{"compound": "LuSbP", "space_group": "C2", "method": "vdW-DF-cx", "remark": "doubtful: it includes the strain energy of another functional's geometry", "heat of formation [eV atom⁻¹]": -0.74}
{"compound": "NaCl-type boron arsenide", "method": "r2SCAN", "heat of formation [eV atom⁻¹]": 0.92}
{"compound": "ordered In0.25Ga0.25Al0.5N", "space_group": "P3m1", "method": "PBE", "heat of formation [eV atom⁻¹]": -0.68}
{"compound": "Pd5PtFeMn", "space_group": "Pmmm", "method": "LAK", "remark": "doubtful: it includes the strain energy of another functional's geometry", "heat of formation [eV atom⁻¹]": -0.27}
{"compound": "ZnK4SbAs", "space_group": "R3m", "method": "PET-OMAD-S (machine-learned potential)", "heat of formation [eV atom⁻¹]": -0.41}
{"compound": "TaIrSi", "space_group": "Pnma", "method": "PET-OMAD-S (machine-learned potential)", "heat of formation [eV atom⁻¹]": -0.84}
{"compound": "ordered Ti0.5Hf0.5Si2", "space_group": "F222", "method": "PET-OMAD-S (machine-learned potential)", "heat of formation [eV atom⁻¹]": -0.61}
{"compound": "Al2GaIn4Sb7", "space_group": "R3m", "method": "PBE+D2", "remark": "doubtful: it includes the strain energy of another functional's geometry", "heat of formation [eV atom⁻¹]": 0.10}
{"compound": "MoSi3C4", "space_group": "Cm", "method": "MACE-MPA-0 (machine-learned potential)", "heat of formation [eV atom⁻¹]": 0.01}
{"compound": "NiCoFeHf", "space_group": "Pmm2", "method": "r2SCAN", "remark": "doubtful: it includes the strain energy of another functional's geometry", "heat of formation [eV atom⁻¹]": -0.17}
{"compound": "ZrBi2PbO6", "space_group": "Pmm2", "method": "SevenNet-0 (machine-learned potential)", "heat of formation [eV atom⁻¹]": -1.67}
{"compound": "ordered Na0.5Li0.5Pd3", "space_group": "C2/m", "method": "PET-OMat-S (machine-learned potential)", "heat of formation [eV atom⁻¹]": -0.12}
{"compound": "Sr2Fe2O5", "space_group": "Ima2", "system": "spins ferromagnetic", "lab value": "Sr2Fe2O5 (Ima2): formation enthalpy -509.6 kcal/mol (298 K)", "method": "PBEsol", "heat of formation [eV atom⁻¹]": -2.07}
{"compound": "BaHfS3", "space_group": "P4mm", "method": "PBEsol", "heat of formation [eV atom⁻¹]": -1.88}
{"compound": "ordered Ti0.5Hf0.5C", "space_group": "P4/mmm", "method": "PW91", "heat of formation [eV atom⁻¹]": -0.89}
{"compound": "Sn2PbSrSe6", "space_group": "P4/mmm", "method": "PBEsol", "heat of formation [eV atom⁻¹]": -0.38}